Compound  Case  Method  Remark  Result
the gas-phase oxidative addition Cu(hfac) + H2 → CuH2(hfac)  hfac: hexafluoroacetylacetonate  ωB97M-V//ωB97X-D3(BJ)  this method missed its lab check on transition metals' reaction enthalpies; a species has a lower, rearranged form; a species is a high-lying triplet, not what would really form  ΔrH(298 K) 278.5 kJ mol⁻¹; reaction Gibbs free energy (T = 100 °C, p = 1 bar) 311.1 kJ mol⁻¹; reaction Gibbs free energy (T = 200 °C, p = 1 bar) 320.0 kJ mol⁻¹; reaction Gibbs free energy (T = 300 °C, p = 1 bar) 328.8 kJ mol⁻¹; reaction Gibbs free energy (T = 400 °C, p = 1 bar) 337.5 kJ mol⁻¹
gas-phase reaction Si(CH3)3(NHSi(CH3)3) + cyclo[NHSiH2NHSiH2] → Si(CH3)3(cyclo[NSiH2NHSiH2]) + Si(CH3)3(NH2)  second reactant: a molecular model of a silazane ring of two Si; surface modeled: silicon nitride  PBE0-D3(BJ)//ωB97X-D3(BJ)  not checked against measurements; a structure keeps a stray imaginary mode  ΔrH(298 K) -13.9 kJ mol⁻¹
gas-phase reaction Si2H6 → 2 SiH3  -  rev-vdW-DF2//PBE0-D3(BJ)  not checked against measurements  ΔrH(298 K) 301.1 kJ mol⁻¹
the gas-phase reaction Mo(CO)5 + Si(OH)(NH2)3 → MoH(OSi(NH2)3)(CO)5  second reactant: a molecular model of a silanol on nitride; surface modeled: silicon nitride  ωB97M-V//ωB97X-D3(BJ)  not checked against measurements; the pair has a much lower bound form, so the molecule may stay on the site instead; the product's new H bridges the metal and a ligand's carbon  ΔrH(298 K) 18.7 kJ mol⁻¹; reaction Gibbs free energy (T = 100 °C, p = 1 bar) 85.7 kJ mol⁻¹; reaction Gibbs free energy (T = 200 °C, p = 1 bar) 104.6 kJ mol⁻¹; reaction Gibbs free energy (T = 300 °C, p = 1 bar) 123.6 kJ mol⁻¹; reaction Gibbs free energy (T = 400 °C, p = 1 bar) 142.5 kJ mol⁻¹
the gas-phase reaction Pb(NEtMe)4 → PbH(NEtMe)3 + MeN=CHMe  -  PBE0-D3(BJ)  not checked against measurements  ΔH_rxn at 298 K 59.8 kJ mol⁻¹; ΔS_rxn at 298 K and 1 bar 187 J/(mol K)
the gas-phase reaction H2O + SiF(OSiH3)3 → HF + Si(OH)(OSiH3)3  second reactant: a molecular model of a fluoride; surface modeled: silica  PW6B95-D3(BJ)//ωB97X-D3(BJ)  not checked against measurements  ΔrH(298 K) 41.1 kJ mol⁻¹
the gas-phase insertion ZnCl2 + SiF2 → Zn(SiClF2)Cl  -  ωB97M-V//ωB97X-D3(BJ)  -  ΔrH(298 K) -129.0 kJ mol⁻¹; reaction Gibbs free energy (T = 100 °C, p = 1 bar) -74.5 kJ mol⁻¹; reaction Gibbs free energy (T = 200 °C, p = 1 bar) -59.6 kJ mol⁻¹; reaction Gibbs free energy (T = 300 °C, p = 1 bar) -44.7 kJ mol⁻¹; reaction Gibbs free energy (T = 400 °C, p = 1 bar) -29.9 kJ mol⁻¹
the gas-phase reaction SiH(CH3)3 → Si(CH3)3 + H  -  rev-vdW-DF2//PBE0-D3(BJ)  not checked against measurements  ΔrH(298 K) 384.0 kJ mol⁻¹